First-principles data

When CaSnN₂ in R-3m, rhombohedral is calculated with PET-MAD-S 1.6 (machine-learned potential), the E_form is -0.04 eV atom⁻¹.
We ran PET-MAD-S 1.6 (machine-learned potential) on HfNbGe2 in P4/mmm and found that its E_form is -0.39 eV atom⁻¹.
We ran DFT (r2SCAN) on LaPd₂Ga₂ in I4/mmm, tetragonal and found that its E_form is -0.84 eV atom⁻¹.
We ran PET-MAD-S 1.6 (machine-learned potential) on VWN in P4/nmm, tetragonal and found that its E_form is -0.42 eV atom⁻¹.
We ran DFT-PBEsol on HfTa₃B₈ in P6/mmm, hexagonal and found that its E_form is -0.81 eV atom⁻¹.
We ran DFT (LDA) on In₄As₃Sb in P3m1, trigonal (remark: doubtful: it includes the strain energy of another functional's geometry) and found that its E_form is -0.14 eV atom⁻¹.
We ran AM05 on B11 ZrAg and found that its E_form is -0.15 eV atom⁻¹.
We ran DFT (LDA) on ZrCoAs in F-43m, cubic and found that its E_form is -0.97 eV atom⁻¹.
We ran MACE-MPA-0 (machine-learned potential) on CaSTe4 in Cmcm and found that its E_form is -0.39 eV atom⁻¹.
We ran PET-OMat-S+D3(BJ) (machine-learned potential) on BeZn₂S₃ in P3m1, trigonal and found that its E_form is -0.92 eV atom⁻¹.
We ran DFT (r2SCAN) on MoGeSi in P4/nmm, tetragonal and found that its E_form is -0.27 eV atom⁻¹.
When TaHfN in P4/nmm, tetragonal is calculated with PET-OMAD-S (machine-learned potential), the E_form is -0.91 eV atom⁻¹.